r2SCAN+rVV10 predicts that an O vacancy with added NH near the interface of amorphous HfO2 on monolayer WS2 (1.1 Å into the amorphous HfO2 from interface 1) (remark: one site in one model; the passivant doesn't stay bonded at the defect; the same calculation in HSE06 missed its lab check) has an ε(+2/0) − E_VBM (monolayer WS2) of 0.60 eV.